Simulation summary

| formula | symmetry | theory | computed band gap [eV] |
|---|---|---|---|
| rhombohedral Ba2AuAs | R3m, rhombohedral | r2SCAN | 0.9 |
| GaBP2 | R3m | r2SCAN+D3(BJ) | 0.7 |